Computed values

Task: estimate the r²SCAN result for tetragonal Rb₂KTiOF₅ (I4, tetragonal).
Answer: cell volume per atom 17.4 Å3/atom

Q: What does HSE06+D3 give for Pb2HgBr2F2 (I4/mmm)?
A: The calculated E_gap is 2.43 eV.

Task: estimate the r2SCAN+rVV10 result for rhombohedral K₅H₂ (R-3m, rhombohedral).
Answer: cell volume per atom 41.5 Å3/atom

Task: estimate the r2SCAN+rVV10 result for monoclinic Na₄O(O₂) (C2/m, monoclinic).
Answer: total magnetic moment per atom 0.00 μB per atom

Task: estimate the anisotropic Eliashberg theory in PBEsol result for HfHgBi (P4/nmm).
Answer: critical temperature within the anisotropic Migdal–Eliashberg formalism 0.0 K

Task: estimate the an independent-particle absorption spectrum (r2SCAN+D4, shifted to HSE06's gap) result for monoclinic W₂O₅Cl₂ (C2/m, monoclinic).
Answer: ε∞ (IPA) 5.22, long-wavelength birefringence in the independent-particle approximation 0.356, long-wavelength refractive index (IPA) 2.29 and calculated offset of the absorption edge above Eg 0.07 eV

Task: estimate the r2SCAN+rVV10 result for smirnite (Bi₂O₂(TeO₃)).
Answer: total magnetic moment per atom 0.00 μB per atom

Q: What does r²SCAN give for SrUO4 (R-3m)?
A: The high-frequency dielectric constant ε∞ is 5.63, the lowest optical phonon frequency at Γ is 126 cm^-1 and the maximum zone-center phonon frequency with LO-TO splitting is 751 cm^-1.